Simulation summary

[GGA-PBEsol] CoAgAl2 [P4/mmm], neutral Al vacancy, 32-atom cell, from the pure elements: ΔE_f = 1.93 eV